| Crystal | Space group | Theory | Correction by diffusion Monte Carlo to the cohesive energy [eV per atom] |
|---|---|---|---|
| KClF2 | I4/mcm | diffusion Monte Carlo on cohesion (with LDA's fixed nodes, against r2SCAN+rVV10) | -0.23 |
| NaSc(CO3)2 | R-3 | diffusion Monte Carlo on cohesion (with LDA's fixed nodes, against r2SCAN) | -0.03 |
| B2Be15C7 | R3m, rhombohedral | diffusion Monte Carlo on cohesion (with LDA's fixed nodes, against r2SCAN) | -0.32 |
| As3Be6P | P4_2/nmc, tetragonal | diffusion Monte Carlo on cohesion (with LDA's fixed nodes, against r2SCAN) | -0.28 |
| MgB2C2 | Pnnm | diffusion Monte Carlo on cohesion (with LDA's fixed nodes, against r2SCAN) | -0.12 |
| NaSbSeTe | P2_12_12_1, orthorhombic | diffusion Monte Carlo on cohesion (with LDA's fixed nodes, against r2SCAN+rVV10) | -0.18 |
| zircon-type O4PSc | I4_1/amd, tetragonal | diffusion Monte Carlo on cohesion (with LDA's fixed nodes, against r2SCAN+rVV10) | -0.09 |
| Sc2CBr2 | P-3m1 | diffusion Monte Carlo on cohesion (with LDA's fixed nodes, against r2SCAN+rVV10) | -0.25 |
| Cl3I | P-1, triclinic | diffusion Monte Carlo on cohesion (with LDA's fixed nodes, against r2SCAN+rVV10) | -0.16 |
| AlKO4Si | I-4, tetragonal | diffusion Monte Carlo on cohesion (with LDA's fixed nodes, against r2SCAN) | -0.01 |
| ClF2Rb | P4/mmm, tetragonal | diffusion Monte Carlo on cohesion (with LDA's fixed nodes, against r2SCAN+rVV10) | -0.16 |